Computed values

chalcopyrite lithium indium ditelluride (space group I-42d) (temperature: 300, mass of: Li, mass: 107.9) was studied in Boltzmann equation in r2SCAN+rVV10, with Li's mass set to 107.9, where its mean lattice thermal conductivity at 300 K by the Boltzmann equation in r2SCAN, with one element's mass changed equals 2.57 W/(m K), its lattice thermal conductivity in its best direction at 300 K by the Boltzmann equation in r2SCAN, with one element's mass changed equals 3.01 W/(m K), its lattice thermal conductivity in its worst direction at 300 K by the Boltzmann equation in r2SCAN, with one element's mass changed equals 2.35 W/(m K), its ratio of the best direction's lattice thermal conductivity to the worst's at 300 K by the Boltzmann equation in r2SCAN, with one element's mass changed equals 1.28, its mean lattice thermal conductivity with one isotope of each element at 300 K by the Boltzmann equation in r2SCAN, with one element's mass changed equals 2.62 W/(m K) and its mean width of the phonons, as a share of their frequency, at 300 K by the Boltzmann equation in r2SCAN, with one element's mass changed equals 1.55 %.
Within Boltzmann equation in r2SCAN+rVV10, with P's mass set to 74.9, ZnIn2SnP4 (space group I-42m) (temperature: 300, mass of: P, mass: 74.9) is found to have a mean lattice thermal conductivity at 300 K by the Boltzmann equation in r2SCAN, with one element's mass changed of 22.17 W/(m K), a lattice thermal conductivity in its best direction at 300 K by the Boltzmann equation in r2SCAN, with one element's mass changed of 22.26 W/(m K), a lattice thermal conductivity in its worst direction at 300 K by the Boltzmann equation in r2SCAN, with one element's mass changed of 22.13 W/(m K), a ratio of the best direction's lattice thermal conductivity to the worst's at 300 K by the Boltzmann equation in r2SCAN, with one element's mass changed of 1.01, a mean lattice thermal conductivity with one isotope of each element at 300 K by the Boltzmann equation in r2SCAN, with one element's mass changed of 22.45 W/(m K) and a mean width of the phonons, as a share of their frequency, at 300 K by the Boltzmann equation in r2SCAN, with one element's mass changed of 0.94 %.
magnesium aluminium oxide (space group P2₁/m) (temperature: 300, mass of: Mg, mass: 6.0) was studied in Boltzmann equation in r2SCAN, with Mg's mass set to 6, where its mean lattice thermal conductivity at 300 K by the Boltzmann equation in r2SCAN, with one element's mass changed equals 10.23 W/(m K), its lattice thermal conductivity in its best direction at 300 K by the Boltzmann equation in r2SCAN, with one element's mass changed equals 13.92 W/(m K), its lattice thermal conductivity in its worst direction at 300 K by the Boltzmann equation in r2SCAN, with one element's mass changed equals 6.37 W/(m K), its ratio of the best direction's lattice thermal conductivity to the worst's at 300 K by the Boltzmann equation in r2SCAN, with one element's mass changed equals 2.18, its mean lattice thermal conductivity with one isotope of each element at 300 K by the Boltzmann equation in r2SCAN, with one element's mass changed equals 10.25 W/(m K) and its mean width of the phonons, as a share of their frequency, at 300 K by the Boltzmann equation in r2SCAN, with one element's mass changed equals 3.49 %.
Within Boltzmann equation in r2SCAN, with Ca's mass set to 87.6, aragonite CaCO3 (space group Pnma) (temperature: 300, mass of: Ca, mass: 87.6) is found to have a mean lattice thermal conductivity at 300 K by the Boltzmann equation in r2SCAN, with one element's mass changed of 2.20 W/(m K), a lattice thermal conductivity in its best direction at 300 K by the Boltzmann equation in r2SCAN, with one element's mass changed of 2.41 W/(m K), a lattice thermal conductivity in its worst direction at 300 K by the Boltzmann equation in r2SCAN, with one element's mass changed of 1.98 W/(m K), a ratio of the best direction's lattice thermal conductivity to the worst's at 300 K by the Boltzmann equation in r2SCAN, with one element's mass changed of 1.22, a mean lattice thermal conductivity with one isotope of each element at 300 K by the Boltzmann equation in r2SCAN, with one element's mass changed of 2.28 W/(m K) and a mean width of the phonons, as a share of their frequency, at 300 K by the Boltzmann equation in r2SCAN, with one element's mass changed of 5.49 %.
pyrochlore Dy₂Pt₂O₇ (temperature: 300, mass of: Pt, mass: 118.7) was studied in Boltzmann equation in r2SCAN, with Pt's mass set to 118.7, where its mean lattice thermal conductivity at 300 K by the Boltzmann equation in r2SCAN, with one element's mass changed equals 14.19 W/(m K), its lattice thermal conductivity in its best direction at 300 K by the Boltzmann equation in r2SCAN, with one element's mass changed equals 14.19 W/(m K), its lattice thermal conductivity in its worst direction at 300 K by the Boltzmann equation in r2SCAN, with one element's mass changed equals 14.19 W/(m K), its ratio of the best direction's lattice thermal conductivity to the worst's at 300 K by the Boltzmann equation in r2SCAN, with one element's mass changed equals 1.00, its mean lattice thermal conductivity with one isotope of each element at 300 K by the Boltzmann equation in r2SCAN, with one element's mass changed equals 14.24 W/(m K) and its mean width of the phonons, as a share of their frequency, at 300 K by the Boltzmann equation in r2SCAN, with one element's mass changed equals 1.39 %.
rubidium tetrafluoroaluminate (space group Pmmn) (temperature: 300, mass of: Rb, mass: 204.4) was studied in Boltzmann equation in r2SCAN, with Rb's mass set to 204.4, where its mean lattice thermal conductivity at 300 K by the Boltzmann equation in r2SCAN, with one element's mass changed equals 2.77 W/(m K), its lattice thermal conductivity in its best direction at 300 K by the Boltzmann equation in r2SCAN, with one element's mass changed equals 3.78 W/(m K), its lattice thermal conductivity in its worst direction at 300 K by the Boltzmann equation in r2SCAN, with one element's mass changed equals 0.84 W/(m K), its ratio of the best direction's lattice thermal conductivity to the worst's at 300 K by the Boltzmann equation in r2SCAN, with one element's mass changed equals 4.51, its mean lattice thermal conductivity with one isotope of each element at 300 K by the Boltzmann equation in r2SCAN, with one element's mass changed equals 2.77 W/(m K) and its mean width of the phonons, as a share of their frequency, at 300 K by the Boltzmann equation in r2SCAN, with one element's mass changed equals 4.28 %.
Within Boltzmann equation in r2SCAN, with As's mass set to 31, Zn2Ge2AsP3 (space group C2) (temperature: 300, mass of: As, mass: 31.0) is found to have a mean lattice thermal conductivity at 300 K by the Boltzmann equation in r2SCAN, with one element's mass changed of 37.21 W/(m K), a lattice thermal conductivity in its best direction at 300 K by the Boltzmann equation in r2SCAN, with one element's mass changed of 39.22 W/(m K), a lattice thermal conductivity in its worst direction at 300 K by the Boltzmann equation in r2SCAN, with one element's mass changed of 34.58 W/(m K), a ratio of the best direction's lattice thermal conductivity to the worst's at 300 K by the Boltzmann equation in r2SCAN, with one element's mass changed of 1.13, a mean lattice thermal conductivity with one isotope of each element at 300 K by the Boltzmann equation in r2SCAN, with one element's mass changed of 40.37 W/(m K) and a mean width of the phonons, as a share of their frequency, at 300 K by the Boltzmann equation in r2SCAN, with one element's mass changed of 0.70 %.
Sc2TiO5 (space group Cmc21) (temperature: 300, mass of: Ti, mass: 300.0) was studied in Boltzmann equation in r2SCAN, with Ti's mass set to 300, where its mean lattice thermal conductivity at 300 K by the Boltzmann equation in r2SCAN, with one element's mass changed equals 6.72 W/(m K), its lattice thermal conductivity in its best direction at 300 K by the Boltzmann equation in r2SCAN, with one element's mass changed equals 8.87 W/(m K), its lattice thermal conductivity in its worst direction at 300 K by the Boltzmann equation in r2SCAN, with one element's mass changed equals 5.06 W/(m K), its ratio of the best direction's lattice thermal conductivity to the worst's at 300 K by the Boltzmann equation in r2SCAN, with one element's mass changed equals 1.75, its mean lattice thermal conductivity with one isotope of each element at 300 K by the Boltzmann equation in r2SCAN, with one element's mass changed equals 6.79 W/(m K) and its mean width of the phonons, as a share of their frequency, at 300 K by the Boltzmann equation in r2SCAN, with one element's mass changed equals 2.62 %.
silicon monotelluride (space group Cmc2₁) (temperature: 300, mass of: Si, mass: 72.6) was studied in Boltzmann equation in r2SCAN+D4, with Si's mass set to 72.6, where its mean lattice thermal conductivity at 300 K by the Boltzmann equation in r2SCAN, with one element's mass changed equals 8.82 W/(m K), its lattice thermal conductivity in its best direction at 300 K by the Boltzmann equation in r2SCAN, with one element's mass changed equals 12.65 W/(m K), its lattice thermal conductivity in its worst direction at 300 K by the Boltzmann equation in r2SCAN, with one element's mass changed equals 1.20 W/(m K), its ratio of the best direction's lattice thermal conductivity to the worst's at 300 K by the Boltzmann equation in r2SCAN, with one element's mass changed equals 10.56, its mean lattice thermal conductivity with one isotope of each element at 300 K by the Boltzmann equation in r2SCAN, with one element's mass changed equals 9.06 W/(m K) and its mean width of the phonons, as a share of their frequency, at 300 K by the Boltzmann equation in r2SCAN, with one element's mass changed equals 0.81 %.
Within Boltzmann equation in r2SCAN, with Si's mass set to 72.6, Al2 Se1 Si1 (space group I-42d) (temperature: 300, mass of: Si, mass: 72.6) is found to have a mean lattice thermal conductivity at 300 K by the Boltzmann equation in r2SCAN, with one element's mass changed of 24.30 W/(m K), a lattice thermal conductivity in its best direction at 300 K by the Boltzmann equation in r2SCAN, with one element's mass changed of 24.72 W/(m K), a lattice thermal conductivity in its worst direction at 300 K by the Boltzmann equation in r2SCAN, with one element's mass changed of 23.48 W/(m K), a ratio of the best direction's lattice thermal conductivity to the worst's at 300 K by the Boltzmann equation in r2SCAN, with one element's mass changed of 1.05, a mean lattice thermal conductivity with one isotope of each element at 300 K by the Boltzmann equation in r2SCAN, with one element's mass changed of 25.38 W/(m K) and a mean width of the phonons, as a share of their frequency, at 300 K by the Boltzmann equation in r2SCAN, with one element's mass changed of 0.73 %.
chalcopyrite copper aluminium ditelluride (temperature: 300, mass of: Cu, mass: 27.0) was studied in Boltzmann equation in r2SCAN, with Cu's mass set to 27, where its mean lattice thermal conductivity at 300 K by the Boltzmann equation in r2SCAN, with one element's mass changed equals 25.77 W/(m K), its lattice thermal conductivity in its best direction at 300 K by the Boltzmann equation in r2SCAN, with one element's mass changed equals 26.15 W/(m K), its lattice thermal conductivity in its worst direction at 300 K by the Boltzmann equation in r2SCAN, with one element's mass changed equals 25.00 W/(m K), its ratio of the best direction's lattice thermal conductivity to the worst's at 300 K by the Boltzmann equation in r2SCAN, with one element's mass changed equals 1.05, its mean lattice thermal conductivity with one isotope of each element at 300 K by the Boltzmann equation in r2SCAN, with one element's mass changed equals 27.03 W/(m K) and its mean width of the phonons, as a share of their frequency, at 300 K by the Boltzmann equation in r2SCAN, with one element's mass changed equals 1.39 %.
Within Boltzmann equation in r2SCAN, with Sr's mass set to 40.1, Ca1 O6 Sr2 U1 (space group P2₁/c) (temperature: 300, mass of: Sr, mass: 40.1) is found to have a mean lattice thermal conductivity at 300 K by the Boltzmann equation in r2SCAN, with one element's mass changed of 3.34 W/(m K), a lattice thermal conductivity in its best direction at 300 K by the Boltzmann equation in r2SCAN, with one element's mass changed of 3.54 W/(m K), a lattice thermal conductivity in its worst direction at 300 K by the Boltzmann equation in r2SCAN, with one element's mass changed of 3.22 W/(m K), a ratio of the best direction's lattice thermal conductivity to the worst's at 300 K by the Boltzmann equation in r2SCAN, with one element's mass changed of 1.10, a mean lattice thermal conductivity with one isotope of each element at 300 K by the Boltzmann equation in r2SCAN, with one element's mass changed of 3.35 W/(m K) and a mean width of the phonons, as a share of their frequency, at 300 K by the Boltzmann equation in r2SCAN, with one element's mass changed of 3.11 %.
ordered ZnSnAs₀.₅P₁.₅ (space group C2) (temperature: 300, mass of: Zn, mass: 215.5) was studied in Boltzmann equation in r2SCAN, with Zn's mass set to 215.5, where its mean lattice thermal conductivity at 300 K by the Boltzmann equation in r2SCAN, with one element's mass changed equals 13.33 W/(m K), its lattice thermal conductivity in its best direction at 300 K by the Boltzmann equation in r2SCAN, with one element's mass changed equals 13.88 W/(m K), its lattice thermal conductivity in its worst direction at 300 K by the Boltzmann equation in r2SCAN, with one element's mass changed equals 12.62 W/(m K), its ratio of the best direction's lattice thermal conductivity to the worst's at 300 K by the Boltzmann equation in r2SCAN, with one element's mass changed equals 1.10, its mean lattice thermal conductivity with one isotope of each element at 300 K by the Boltzmann equation in r2SCAN, with one element's mass changed equals 14.48 W/(m K) and its mean width of the phonons, as a share of their frequency, at 300 K by the Boltzmann equation in r2SCAN, with one element's mass changed equals 0.49 %.
Ag1 Cu1 Ga1 In1 Te4 (space group I-4) (temperature: 300, mass of: Ag, mass: 63.5) was studied in Boltzmann equation in r2SCAN, with Ag's mass set to 63.5, where its mean lattice thermal conductivity at 300 K by the Boltzmann equation in r2SCAN, with one element's mass changed equals 4.62 W/(m K), its lattice thermal conductivity in its best direction at 300 K by the Boltzmann equation in r2SCAN, with one element's mass changed equals 4.72 W/(m K), its lattice thermal conductivity in its worst direction at 300 K by the Boltzmann equation in r2SCAN, with one element's mass changed equals 4.43 W/(m K), its ratio of the best direction's lattice thermal conductivity to the worst's at 300 K by the Boltzmann equation in r2SCAN, with one element's mass changed equals 1.06, its mean lattice thermal conductivity with one isotope of each element at 300 K by the Boltzmann equation in r2SCAN, with one element's mass changed equals 4.66 W/(m K) and its mean width of the phonons, as a share of their frequency, at 300 K by the Boltzmann equation in r2SCAN, with one element's mass changed equals 1.80 %.
Within Boltzmann equation in r2SCAN, with K's mass set to 133, Au1 K1 Se2 (space group P4/mbm) (temperature: 300, mass of: K, mass: 133.0) is found to have a mean lattice thermal conductivity at 300 K by the Boltzmann equation in r2SCAN, with one element's mass changed of 1.82 W/(m K), a lattice thermal conductivity in its best direction at 300 K by the Boltzmann equation in r2SCAN, with one element's mass changed of 4.35 W/(m K), a lattice thermal conductivity in its worst direction at 300 K by the Boltzmann equation in r2SCAN, with one element's mass changed of 0.56 W/(m K), a ratio of the best direction's lattice thermal conductivity to the worst's at 300 K by the Boltzmann equation in r2SCAN, with one element's mass changed of 7.77, a mean lattice thermal conductivity with one isotope of each element at 300 K by the Boltzmann equation in r2SCAN, with one element's mass changed of 1.85 W/(m K) and a mean width of the phonons, as a share of their frequency, at 300 K by the Boltzmann equation in r2SCAN, with one element's mass changed of 2.97 %.
Cu1 Ga1 Te4 Zn2 (space group I-42m) (temperature: 300, mass of: Te, mass: 79.0) was studied in Boltzmann equation in r2SCAN, with Te's mass set to 79, where its mean lattice thermal conductivity at 300 K by the Boltzmann equation in r2SCAN, with one element's mass changed equals 9.92 W/(m K), its lattice thermal conductivity in its best direction at 300 K by the Boltzmann equation in r2SCAN, with one element's mass changed equals 10.15 W/(m K), its lattice thermal conductivity in its worst direction at 300 K by the Boltzmann equation in r2SCAN, with one element's mass changed equals 9.80 W/(m K), its ratio of the best direction's lattice thermal conductivity to the worst's at 300 K by the Boltzmann equation in r2SCAN, with one element's mass changed equals 1.04, its mean lattice thermal conductivity with one isotope of each element at 300 K by the Boltzmann equation in r2SCAN, with one element's mass changed equals 10.10 W/(m K) and its mean width of the phonons, as a share of their frequency, at 300 K by the Boltzmann equation in r2SCAN, with one element's mass changed equals 1.37 %.